First-principles data

At the B2GP-PLYP-D3(BJ)//ωB97X-D3(BJ) level, the gas-phase dissociation C2F5COF → CF3CFCFO + F (parent molecule: pentafluoropropionyl fluoride) (remark: not checked against measurements) shows a bond dissociation energy at 0 K of 4.52 eV.
According to LAK on r²SCAN geometries, an In atom (bonded to 6 O; 2.61 Å from the defect) at interstitial H (charge +1; as a hydroxyl; nearest metals Zn at 2.4 Å, Ga at 2.5 Å, In at 2.6 Å, In at 2.9 Å and Ga at 3.0 Å) in amorphous 3:2:1 indium-gallium-zinc oxide (remark: such values missed their lab check, which had only other elements; a learned potential made the glass) has a quadrupole coupling C_Q of ¹¹⁵In of -142 MHz.